Compound, Space group, Case, Method, Remark, Result
"HCHO* → HCO* + H* step on rhodium(111) carrying 2.5 preadsorbed N,N'-dimethylacetamidinate (Me-amd) ligands per nm²", -, "1.57 nm² cell, Me-amd: N,N'-dimethylacetamidinate", RPBE//rev-vdW-DF2, not checked against measurements, reaction energy (each species adsorbed separately) -0.55 eV
Ru(0001) slab with H adatoms in threefold fcc sites at full monolayer coverage, -, "C atom (in a molecule with no bond to the surface; bonded to 2 H, N and C; one of 2 alike) of intact adsorbed SiMe3(NEt2), surface coverage 0.99 nm⁻²", r²SCAN ΔSCF on r²SCAN+rVV10 geometries, "its lab check passed, but had no case like this; at best metastable, as a reacted form is lower", "core-level C 1s binding energy (from the Fermi level, calibrated to one measured line) 284.80 eV"
non-crystalline Ga₂O₃, -, "O atom (bonded to 3 Ga; 3.71 Å from the defect) at an O vacancy (charge +2; the missing O was bonded to 3 Ga; nearest metals Ga at 1.9 Å, Ga at 2.1 Å, Ga at 2.4 Å, Ga at 3.5 Å and Ga at 3.5 Å)", LAK on r²SCAN geometries, such values missed their lab check; a learned potential made the glass, quadrupole coupling C_Q of ¹⁷O 5.28 MHz
C-type yttrium oxide, -, "Oᵢ-Al_Y associate, charge +2, C1 symmetry, local vibrational mode: the 2nd highest of 3", RPBE at r²SCAN's lattice, "its lab check passed, but had no case like this", harmonic wavenumber 641 cm-1
adsorbate-free Si(100) with tilted dimers in a p(2×2) arrangement, -, "band of the Hf-Cl stretch of Cl bonded to Hf (the higher in wavenumber of 2 such; one mode per cell) at the reacting site before the step HfCl3* → HfCl2* + Cl* (earlier: HfCl4 dissociates at its bond to Cl), 1.2 nm² supercell", DFT (PBEsol), "not checked against measurements; rough, from few k-points", "infrared intensity (per cell, summed over both in-plane directions) 18 km/mol"
regular Al-O bond in the near-interface region of Al₂O₃ on the (0001) surface of GaN, -, "1.1 Å into the amorphous Al2O3 from interface 2, the N face, (000-1), of GaN against Al2O3, total charge 0, reaction: among the atoms of Al-O + HF, a step that breaks Al-O and O-H and forms Al-O and O-H", HISS, one path at one site in one model; not checked against measurements, energy of the initial state relative to the neutral site alone and HF in the gas -0.20 eV; energy of the final state relative to the neutral site alone and HF in the gas 0.23 eV
rearranged form of bare β-Si3N4(0001), -, "one impact of a neutral 25 eV C atom, incident along the normal, on a line that passes 1.78 Å from N 0.8 Å below the top and 0.46 Å from Si 1.9 Å below the top, slab at 0 K, depths below the host's highest atom, negative above it", r²SCAN molecular dynamics, "one trajectory, not a mean", gain in potential energy (at 0.4 fs) -0.25 eV; gain in potential energy (at 3.6 fs) -0.58 eV; gain in potential energy (at 6.7 fs) -0.87 eV; gain in potential energy (at 9.8 fs) 0.00 eV; gain in potential energy (at 13.4 fs) 14.21 eV; gain in potential energy (at 14.5 fs) 16.37 eV
isolated C atom on unsupported monolayer WSe₂ (1H phase) with one upper-surface Se vacancy, -, -, RPBE-D3(0) on r²SCAN+rVV10 geometries, "r2SCAN+rVV10 missed the one such barrier measured; bonds of the sheet break open; only between two bound sites, not for getting free; partly strain, at r2SCAN+rVV10's lattice constant", barrier to pass through the sheet from where it lands (from above) 4.84 eV; barrier to pass through the sheet from where it lands (from below) 0.82 eV
tantalum nitride, No. 189, "point defect La_Ta, lowest-energy inequivalent site, rich limits bounded by the elemental phases or spontaneous vacancy formation, competing compounds not considered", optB86b-vdW on r²SCAN geometries, not checked against measurements; may not be converged with the cell's size, "solution energy (Ta-rich, La from bulk La) 1.68 eV; solution energy (N-rich, La from bulk La) -1.00 eV"
"hydroxylated α-cristobalite SiO₂(101) (single silanols, 4.9 OH/nm²)", -, "reaction O-In(NMe2)2* + H2O → O-In(NMe2)(OH)* + HNMe2 (co-reactant's ligand exchange; following O-H* + In(NMe2)3 → O-In(NMe2)2* + HNMe2; the grafted In is bonded to one O and one OH of the surface), 1.63 nm² surface cell", transition-state theory on rev-vdW-DF2//r²SCAN+rVV10, r2SCAN+rVV10 missed its lab check on barriers; a barrierless path may exist; a lower path may exist; the products lie above the transition state; the starting surface has a lower form, "log10 of the rate constant of crossing the barrier in s⁻¹ (from the adsorbed state, 100 °C) 10.0; log10 of the rate constant of crossing the barrier in s⁻¹ (from the adsorbed state, 200 °C) 10.6; log10 of the rate constant of crossing the barrier in s⁻¹ (from the adsorbed state, 300 °C) 11.0; log10 of the rate constant of crossing the barrier in s⁻¹ (from the adsorbed state, 400 °C) 11.3"
SiBr₃I* → SiBr₃* + I* on the Si-terminated Mo₅Si₃(110) surface, -, -, harmonic transition-state theory on RPBE//rev-vdW-DF2, DFT didn't follow the whole path, "log10 of the backward rate constant in s⁻¹ (300 °C, per site at unit coverages) 1.9; log10 of the reaction probability per collision from the gas (300 °C) -9.6"
alpha-quartz germanium dioxide, -, "point defect Alᵢ, in the energetically most favorable arrangement on its migration route", r2SCAN meta-GGA, a rival form or path lies close; not checked against measurements, "lowest principal value of the elastic dipole (positive if it expands the crystal) (charge +3, Fermi level at the valence band top) -1.6 eV; middle principal value of the elastic dipole (positive if it expands the crystal) (charge +3, Fermi level at the valence band top) -0.3 eV; highest principal value of the elastic dipole (positive if it expands the crystal) (charge +3, Fermi level at the valence band top) 3.0 eV"
"C-doped AlSb (F-43m, 5.4×10²⁰ cm⁻³, 3.12% of Sb sites substituted)", -, "without spin-orbit coupling, r2SCAN+rVV10 cell size and shape kept as before doping, periodically spaced neutral dopants", LAK on r²SCAN geometries, not checked against measurements, energy of the conduction valley at L relative to the band edge (undoped host) 0.216 eV; energy of the conduction valley at Γ relative to the band edge (undoped host) 0.705 eV
amorphous oxide of In and Zn in the atomic ratio 1:3, -, "O atom (bonded to 4 Zn; 3.72 Å from the defect) at interstitial H (charge +1; as a hydroxyl; nearest metals Zn at 2.3 Å, Zn at 2.4 Å, Zn at 2.5 Å, Zn at 2.8 Å and In at 3.3 Å)", LAK on r²SCAN geometries, such values missed their lab check; a learned potential made the glass; includes a lasting rearrangement of the glass, quadrupole coupling C_Q of ¹⁷O -1.37 MHz
"amorphous multicomponent oxide with In, Ga and Zn cations in a mole ratio of 3:2:1", -, "O atom (bonded to 3 In and 1 Ga at 1.91 to 2.20 Å), melt-quench model no. 5, without defects", r²SCAN with semicore states, such values missed their lab check; a learned potential made the glass, quadrupole coupling C_Q of ¹⁷O -2.48 MHz
wurtzite AlN, P63mc, "B on Al's site next to interstitial H, net spin 1 μB at charge 0 and 0 μB at charge -1, in a metastable form at charge -1", HISS, "one charge is never the lowest (negative U); such barriers missed their lab check, and real ones can be far lower", classical capture barrier from the configuration-coordinate curves (electron capture at charge 0) 0.00 eV; Marcus capture barrier (electron capture at charge 0) 0.01 eV
amorphous oxide of In and Zn in the atomic ratio 1:5, -, "Zn atom (bonded to 4 O; 3.86 Å from the defect) at interstitial H (charge -1; as a hydroxyl; nearest metals Zn at 2.4 Å, Zn at 2.5 Å, Zn at 2.7 Å, Zn at 2.8 Å and In at 2.8 Å)", LAK on r²SCAN geometries, "such values missed their lab check; a learned potential made the glass; it may ionize in a larger cell; metals trap two of the electrons, and in HSE06 such forms are almost never as stable as charge +1; includes a lasting rearrangement of the glass", quadrupole coupling C_Q of ⁶⁷Zn 19.3 MHz
a-InGaZnO₄ at a low density of 4.75 g/cm³, -, "O atom (neighbours Ga at 1.84 Å (which has 4 O), Zn at 1.94 Å (4 O), In at 2.12 Å (5 O)), non-defective cell, melt-quench realization 8, spectrum broadened by 1 eV, photon energies calibrated using the experimental ZnO peak", r²SCAN with a full core hole, such values missed their lab check; a learned potential made the glass, onset of the O K-edge absorption (where the cross-section reaches 0.25 Mb) 531.94 eV; centroid of the O K-edge absorption (over 528 to 548 eV) 538.58 eV; peak energy of the O K-edge absorption (1st of 2 peaks) 533.4 eV; peak energy of the O K-edge absorption (2nd of 2 peaks) 537.0 eV
one H2 molecule on free-standing monolayer 1H-MoS2 with a vacancy of one Mo and all its six S neighbours, -, -, r²SCAN+rVV10, "r2SCAN+rVV10 missed its lab check on the few such cases measured; the empty opening is metastable; one such state, which may not be the lowest", energy relative to the free gas (dissociated and chemisorbed) -2.29 eV
splitting of Al(OH)₂(H₂O)-OAl(OH)₂(H₂O) (Al₂O₃ model cluster) at the Al–O bond by H₂O₂ (its O–O bond remaining unbroken) under aqueous conditions, -, "3 additional explicit H₂O, etchant at 1 mol L⁻¹, path starting with binding of the new group at the metal center", LC-ωPBE-D3(BJ)/SMD//B3LYP-D4, "this method missed its lab check; the metal has fewer neighbors than in many solids, so may react far more easily than its film; the metal may hold too few waters; ωB97M-V's barriers on metals are below measured ones; forms with a further bridge, which can be much lower, were left out", "log10 of the Eyring rate per bond in s⁻¹ (25 °C, 1 mol/L of etchant) 3.9"
m-phase HfO₂(001) on an amorphous SiO₂ layer, -, Si atom (bonded to 3 O at 1.66 to 1.71 Å and 1 Hf at 3.08 Å; 1.3 Å from the defect's centre; 0.7 Å into the amorphous SiO2 from the interface) at an O vacancy (charge 0; 0.6 Å into the amorphous SiO2 from the interface) in a stack, HSE06 ΔSCF, atoms' shifts narrowly missed their lab check; one small model of the interface; the frozen core made Si's shifts 12% too large in test molecules, core-level Si 2p binding-energy shift (relative to the same atom without the defect) -1.32 eV
B* on Mo(100), -, "1.3 B/nm², most stable site", rev-vdW-DF2, -, height of B above the clean surface's top atoms 0.73 Å; distance from B to the nearest Mo 2.24 Å; Bader charge of B -0.83 e
S on Si's site near the interface of SiO2 on Si(001) (model 3), -, 3.7 Å into the Si from interface 1, HISS, one site in one model; one charge is only metastable; the same calculation in HSE06 missed its lab check, transition level above valence band of Si (+2/+1) -0.02 eV
a shorted capacitor of polar (Pca21) ZrO2 (001) between Mo(110) electrodes, -, "8 cation planes thick, bcc Mo strained to fit the film, abrupt single-domain model, polarization counted from cubic fluorite, with 1/2 O added for each outermost cation at its top interface, polarized toward the top interface", TASK on r²SCAN+rVV10 geometries, not checked against measurements, out-of-plane electric field in the film (negative if it opposes the polarization) -0.2 MV/cm